Calculated properties

formula & symmetry & system & theory & mean surface excess energy per unit area [J m⁻²] & mean direction-averaged surface stress (tensile positive) [N/m] \\
\hline
tetragonal PdMgLaGe2 & I-4m2 & (101) facet, outermost layer Mg, subsurface Ge and, on the other side, outermost layer La, subsurface Pd & DFT-r2SCAN & 1.22 & 0.7 \\
orthorhombic MnMoAs2 & Pmn2_1 & (001) facet, outermost layer As, subsurface Mo and, on the other side, outermost layer As, subsurface Mn & DFT-r2SCAN & 1.35 & -0.1 \\